DFT results

RuCl4 adsorbed on Ru(0001) precovered with 7.9 CO per nm², 1.02 nm² cell by optB88-vdW//rev-vdW-DF2 (remark: the same calculation in rev-vdW-DF2 missed its lab check on clean surfaces; it may split as it lands) -> E_ads − E_ads(clean surface), positive if weaker 2.19 eV